Calculated properties

With harmonic transition-state theory on optB88-vdW//rev-vdW-DF2, we obtain for the reaction Ir(EtCp)(chd)* + O* → Ir(cyclo[CH2CHCHCHCHCH])(EtCp)* + OH* on Ir(111) precovered with 5.0 O per nm² (1.61 nm² cell, chd: 1,3-cyclohexadiene) (remark: the same calculation in rev-vdW-DF2 missed its lab check on clean surfaces' barriers; an adsorbed state may be short-lived; may be too fast, as any rise to the separated fragments isn't counted) a log10 of the forward rate constant in site⁻¹ s⁻¹ at 200 °C and unit coverages of 2.6, a log10 of the forward rate constant in site⁻¹ s⁻¹ at 300 °C and unit coverages of 4.5 and a log10 of the forward rate constant in site⁻¹ s⁻¹ at 400 °C and unit coverages of 5.8.
With harmonic transition-state theory on r2SCAN+rVV10//rev-vdW-DF2, we obtain for the reaction Co(acac)2* → Co(CH3C(O)CC(CH3)O)(acac)* + H* on Co/Si-terminated CoSi2(110) (acac: acetylacetonate) (remark: the same calculation in rev-vdW-DF2 missed its lab check on barriers; may be bound too weakly, as this method favours another spin) a log10 k_f(200 °C) in s⁻¹ of 0.4, a log10 k_f(300 °C) in s⁻¹ of 2.8, a log10 k_f(400 °C) in s⁻¹ of 4.5, a log10 of the reverse reaction rate per site in s⁻¹ at unit coverages and 300 °C of 6.7 and a log10 of the reaction probability per incident gas molecule at 300 °C of 0.0.